Simulation summary

formula, symmetry, system, theory, remark, surface formation energy [J/m2]
MoGeSi, P4/nmm, "(100) slab, 6.8 Å film", HSE06, doubtful: it includes the strain energy of another functional's geometry, 2.24
mercury zinc telluride (HgZn2Te3), Imm2, "(010) slab, 13.2 Å film", LDA, -, 0.40
calcium manganese fluoride (CaMnF6), C2/m, "(010) slab, 8.6 Å film", GGA-PBEsol, -, 0.58
Mn4GeS8, F-43m, "(001) slab, 9.3 Å film", HSE06, doubtful: it includes the strain energy of another functional's geometry, -0.01
D019 SnTi3, P63/mmc, "(10-10) slab, 10.1 Å film", r²SCAN, -, 1.66
Re-Ru compound Re3Ru, Imm2, "(100) slab, 6.8 Å film", SevenNet-0 (machine-learned potential), -, 3.08
Co-Sn compound CoSn8, P-62m, "(10-10) slab, 13.9 Å film", GGA-PBEsol, -, 0.37
Y-Ga compound YGa4, Imma, "(100) slab, 8.8 Å film", HSE06, doubtful: it includes the strain energy of another functional's geometry, 0.87
Mg-Zn-Al compound Mg2Zn2Al, P4/mbm, "(100) slab, 6.6 Å film", N12, -, 1.16
Nb-Pd compound NbPd4, I4/m, "(100) slab, 12.5 Å film", r2SCAN+rVV10, -, 2.46
Ni-Au-Zn compound NiAu2Zn, P4mm, "(110) slab, 8.1 Å film", r²SCAN, -, 1.24
calcium zirconium phosphide (CaZrP), P4/nmm, "(001) slab, 7.7 Å film", mBEEF, doubtful: it includes the strain energy of another functional's geometry, 0.46
titanium gallium oxide (Ti6Ga2O), Fm-3m, "(111) slab, 9.3 Å film", HSE06, doubtful: it includes the strain energy of another functional's geometry, 2.52
Ir-Cu compound Ir8Cu, I4/mmm, "(110) slab, 22.9 Å film", r²SCAN, -, 3.06
LaPdAuAg, R3m, "(11-20) surface, 11.5 Å film", r²SCAN, -, 1.04
Rh-Zn-Al compound RhZn2Al6, P-62m, "(10-10) slab, 18.4 Å film", LDA, doubtful: it includes the strain energy of another functional's geometry, 1.25